Calculated properties

compound	case	method	remark	initial-state O 1s core-level binding energy shift relative to the O average in the defect-free film [eV]	initial-state chemical shift of the O 1s XPS binding energy from the same atom's defect-free value [eV]
a-InGaO (In:Ga = 1:5)	O atom (bonded to 4 Ga; 2.60 Å from the defect) at an O vacancy holding two H (charge 0; as two H on metals; the missing O was bonded to 3 Ga; nearest metals Ga at 1.9 Å, Ga at 1.9 Å, Ga at 2.1 Å, Ga at 3.1 Å and Ga at 3.6 Å)	r²SCAN	not checked against measurements; a learned potential made the glass; with the core hole its sign may differ	0.09	0.01